Calculated properties

With r2SCAN+rVV10 with independent particles and HSE06's gap, where absorption reaches 1 per μm, we obtain for monoclinic SbTeI (C2/m) (structure relaxed with r2SCAN+rVV10) (remark: by direct transitions alone, 0.47 eV above the indirect gap) a calculated E_g (optical) of 1.67 eV. Experimentally, SbTeI (phase not stated) has an optical gap of 1.28 eV (in the basal plane, E perpendicular to c).
With r2SCAN+rVV10 with independent particles and r2SCAN+rVV10's gap, where absorption reaches 1 per μm, we obtain for rock-salt PbSe (Fm-3m) (on the r2SCAN+rVV10 structure) a calculated E_g (optical) of 0.84 eV. In the lab, it shows a band gap of 0.28 eV (cubic, direct).